Simulation summary

TlV3O6(SeO3)2 in P63, No. 173 was studied in r2SCAN+rVV10 shifted to the HSE06 gap, where its refractive index at 589 nm (across c) equals 2.40 and its refractive index at 589 nm (along c) equals 2.10.

KNaPtH6 in P312, No. 149 was studied in r2SCAN shifted to the HSE06 gap, where its refractive index at 589 nm (across c) equals 1.76 and its refractive index at 589 nm (along c) equals 1.77.

Tl3Pb2PaS6 in C2/m was studied in r2SCAN+rVV10 shifted to the HSE06 gap, where its refractive index at 589 nm (at 8° from c) equals 3.04, its refractive index at 589 nm (along b) equals 3.10 and its refractive index at 589 nm (nearly perpendicular to the bc plane) equals 3.10.

CsSr2PuO5 in Immm, No. 71 was studied in r2SCAN shifted to the HSE06 gap, where its refractive index at 589 nm (along a) equals 1.90, its refractive index at 589 nm (along b) equals 1.92 and its refractive index at 589 nm (along c) equals 2.01.

K3FeNp2O9 in P-3m1, No. 164 was studied in r2SCAN shifted to the HSE06 gap, where its refractive index at 589 nm (across c) equals 2.38 and its refractive index at 589 nm (along c) equals 2.41.

Within r2SCAN+rVV10 shifted to the HSE06 gap, RbGdCdSe3 in Cmcm, No. 63 is found to have a refractive index at 589 nm (along a) of 2.54, a refractive index at 589 nm (along b) of 2.39 and a refractive index at 589 nm (along c) of 2.55.

Within r2SCAN+rVV10 shifted to the HSE06 gap, Cs2CuBr4 in P4/mmm is found to have a refractive index at 589 nm (across c) of 2.05 and a refractive index at 589 nm (along c) of 1.62.

Ca2Mg(AsO4)2·2H2O in P21/c, No. 14 was studied in r2SCAN shifted to the HSE06 gap, where its refractive index at 589 nm (at 3° from c) equals 1.68, its refractive index at 589 nm (along b) equals 1.70 and its refractive index at 589 nm (nearly perpendicular to the bc plane) equals 1.72.

Within r2SCAN shifted to the HSE06 gap, Sr2BiRhO6 in C2/m, No. 12 is found to have a refractive index at 589 nm (along b) of 2.69, a refractive index at 589 nm (at 10° from c) of 3.12 and a refractive index at 589 nm (at 46° from a) of 3.62.

BaTa2V2O11 in R-3m, No. 166 was studied in r2SCAN shifted to the HSE06 gap, where its refractive index at 589 nm (across c) equals 2.06 and its refractive index at 589 nm (along c) equals 2.07.

Within r2SCAN+rVV10 shifted to the HSE06 gap, Ca6Sb3P in P21/c is found to have a refractive index at 589 nm (at 17° from c) of 3.73, a refractive index at 589 nm (at 18° from a) of 3.99 and a refractive index at 589 nm (along b) of 4.10.

Y6TcO12 in R-3, No. 148 was studied in r2SCAN shifted to the HSE06 gap, where its refractive index at 589 nm (across c) equals 2.23 and its refractive index at 589 nm (along c) equals 2.20.

Pb2Ti4O9F2 in C2/m, No. 12 was studied in r2SCAN shifted to the HSE06 gap, where its refractive index at 589 nm (perpendicular to the bc plane) equals 2.28, its refractive index at 589 nm (along b) equals 2.33 and its refractive index at 589 nm (along c) equals 2.35.

Within r2SCAN shifted to the HSE06 gap, CsRbGa2As2O7 in Imm2, No. 44 is found to have a refractive index at 589 nm (along a) of 1.74, a refractive index at 589 nm (along b) of 1.70 and a refractive index at 589 nm (along c) of 1.75.

LaInGeSe4 in P21, No. 4 was studied in r2SCAN+rVV10 shifted to the HSE06 gap, where its refractive index at 589 nm (along b) equals 3.12, its refractive index at 589 nm (at 38° from a) equals 3.20 and its refractive index at 589 nm (at 20° from c) equals 3.66.

Within r2SCAN shifted to the HSE06 gap, TlBaClF4 in C2/m, No. 12 is found to have a refractive index at 589 nm (along b) of 1.51, a refractive index at 589 nm (at 19° from a) of 1.53 and a refractive index at 589 nm (at 37° from c) of 1.65.

Ge2SiF8 in C2/m, No. 12 was studied in r2SCAN+rVV10 shifted to the HSE06 gap, where its refractive index at 589 nm (at 20° from c) equals 1.54, its refractive index at 589 nm (at 13° from a) equals 1.58 and its refractive index at 589 nm (along b) equals 1.59.

Ba2PbYCu3O7 in Cm, No. 8 was studied in r2SCAN shifted to the HSE06 gap, where its refractive index at 589 nm (perpendicular to the bc plane) equals 2.15, its refractive index at 589 nm (along c) equals 2.56 and its refractive index at 589 nm (along b) equals 2.57.

Within r2SCAN shifted to the HSE06 gap+SOC, CaCeO2Te in I4mm is found to have a refractive index at 589 nm (across c) of 2.17 and a refractive index at 589 nm (along c) of 2.82.

BiSnSbO6 in P312, No. 149 was studied in r2SCAN shifted to the HSE06 gap, where its refractive index at 589 nm (across c) equals 2.17 and its refractive index at 589 nm (along c) equals 2.15.

Within r2SCAN+rVV10 shifted to the HSE06 gap, K2CuP3S9 in P21/c, No. 14 is found to have a refractive index at 589 nm (nearly perpendicular to the ab plane) of 2.25, a refractive index at 589 nm (along b) of 2.26 and a refractive index at 589 nm (at 10° from a) of 2.33.

Within r2SCAN shifted to the HSE06 gap, CsLiRe2O8 in P-3m1, No. 164 is found to have a refractive index at 589 nm (across c) of 1.80 and a refractive index at 589 nm (along c) of 1.79.

Within r2SCAN+rVV10 shifted to the HSE06 gap, RbHI in C2/m, No. 12 is found to have a refractive index at 589 nm (at 41° from a) of 1.65, a refractive index at 589 nm (along b) of 1.65 and a refractive index at 589 nm (at 37° from c) of 1.68.

USn2F8 in C2/m was studied in r2SCAN+rVV10 shifted to the HSE06 gap, where its refractive index at 589 nm (at 4° from c) equals 1.75, its refractive index at 589 nm (along b) equals 1.77 and its refractive index at 589 nm (nearly perpendicular to the bc plane) equals 1.78.

Within r2SCAN shifted to the HSE06 gap, Sr15Pd5O24 in R32, No. 155 is found to have a refractive index at 589 nm (across c) of 2.20 and a refractive index at 589 nm (along c) of 2.30.

Within r2SCAN shifted to the HSE06 gap, PaRhSbH in P3m1, No. 156 is found to have a refractive index at 589 nm (across c) of 3.95 and a refractive index at 589 nm (along c) of 5.02.

AuCrS4 in P2/m, No. 10 was studied in r2SCAN shifted to the HSE06 gap, where its refractive index at 589 nm (at 30° from a) equals 3.35, its refractive index at 589 nm (at 29° from c) equals 3.98 and its refractive index at 589 nm (along b) equals 4.21.

Ge4Te9 in Pca21, No. 29 was studied in r2SCAN+rVV10 shifted to the HSE06 gap, where its refractive index at 589 nm (along a) equals 4.37, its refractive index at 589 nm (along b) equals 3.62 and its refractive index at 589 nm (along c) equals 3.91.

Within r2SCAN shifted to the HSE06 gap+SOC, C20H26Cl6N6O4Pu in P-1, No. 2 is found to have a refractive index at 589 nm (at 15° from a) of 1.60, a refractive index at 589 nm (at 34° from b) of 1.78 and a refractive index at 589 nm (at 50° from c) of 1.95.

Tl2ThI2Br4 in C2/m, No. 12 was studied in r2SCAN+rVV10 shifted to the HSE06 gap, where its refractive index at 589 nm (along b) equals 2.13, its refractive index at 589 nm (nearly perpendicular to the bc plane) equals 2.16 and its refractive index at 589 nm (at 3° from c) equals 2.17.

AlCrV2O6 in R3 was studied in r2SCAN+U shifted to the HSE06 gap, where its refractive index at 589 nm (across c) equals 2.29 and its refractive index at 589 nm (along c) equals 2.25.

K3TcH8 in I-42m was studied in r2SCAN shifted to the HSE06 gap, where its refractive index at 589 nm (across c) equals 1.82 and its refractive index at 589 nm (along c) equals 1.80.